Computed values

At the DFT (LDA) level, AlB2-type MgB2 shows a lattice constant a of 3.042 Å and a cell parameter along the c axis of 3.453 Å. Experiment gives it a = 3.083, c = 3.52 Å (polycrystal, from 98% crystalline boron). At the DFT-PBE level, IrCoGeSi (100) [P21, No. 4] (4.6 Å thick film) shows an E_vac − E_VBM of 4.75 eV.